We ran r²SCAN+D3(BJ)-ATM on Sc7InN8 (space group C2/m) (-1% biaxial strain in the (010) plane) and found that its calculated smallest direct gap is 0.765 eV.

When Pb2NbSnS6 (space group P4/mmm) is calculated with MACE-MPA-0 (machine-learned potential), the formation energy is -0.32 eV per atom.

We ran vdW-DF-C09 on AuAg7InSn (space group Pm) and found that its volume is 18.2 Å³ per atom.

When SrAgBi (space group P63/mmc) (+3.38% shear strain between [11-20] and [0001]) is calculated with r²SCAN, the energy relative to the unstrained cell is 2.278 meV/atom and the shear stress is 0.710 GPa.

When weberite-type Y3TaO7 (space group C2221) is calculated with PBE, the formation energy is -3.48 eV per atom.

When RhIr3O8 (space group Cmmm) is calculated with vdW-DF (remark: without LO-TO splitting), the highest zone-center phonon frequency is 706 cm⁻¹.

When La2TaNbO8 (space group C2) (-2.25% biaxial strain in the (100) plane) is calculated with r²SCAN, the volume is 13.5 Å³ per atom.

When CuPt-ordered Ga2PAs (space group R3m) is calculated with PBE (remark: without LO-TO splitting), the highest zone-center phonon frequency is 344 cm⁻¹.

When half-Heusler LuNiSb (space group F-43m) is calculated with r²SCAN, the calculated smallest direct gap is 1.354 eV.

When PtNi7Si8 (space group Cm) (+3% uniaxial strain along [010]) is calculated with r²SCAN+rVV10, the volume is 12.3 Å³ per atom.

We ran PBE on CsPbBr2I (space group Amm2) (remark: doubtful: it includes the strain energy of another functional's geometry) and found that its formation energy is -1.34 eV per atom.

We ran SevenNet-l3i5 (machine-learned potential) on HfTa2ZrSi4 (space group Pmm2) (+3% biaxial strain in the (001) plane) (remark: doubtful: it relaxed to a cell whose proportions differ from the given one's by over 8%) and found that its volume is 18.1 Å³ per atom.